Computed values

At the r2SCAN level, the (010) surface of BaZnF4 (space group Cmc21) (7.3 Å film) shows an EA of 2.23 eV.